GGA-PBEsol predicts that bromine at the fluorine position (Br_F) (site 1 of 3) in SrMnF5 in C2/c, no. 15 (1/20 substitution) (remark: not the ground state) has a substitution energy of 2.7 eV.

vdW-DF-C09 predicts that a neutral Se vacancy (next to 3 Ti) in TiMo3Se2Te6 in P3m1 (36-atom cell, from the pure elements) (remark: doubtful: it includes the strain energy of another functional's geometry) has a defect formation energy of 1.3 eV.